Formula & Symmetry & System & Theory & Computed widest gap near the Fermi level [eV] & Computed gap between filled and empty levels [eV] \\
\hline
Sr$_3$Bi$_2$Se$_6$ & R-3m & As dopant on a Bi site (As$_{Bi}$), 1 of 6 replaced & r2SCAN+D3(BJ)-ATM & 0.906 & 0.906 \\
Cd$_3$Zn$_3$SeTe$_5$ & P3m1 & neutral antisite Cd on the Te sublattice (Cd$_{Te}$) (site 5 of 5), 36-atom supercell & HSE06@PBE & 0.629 & 0.629 \\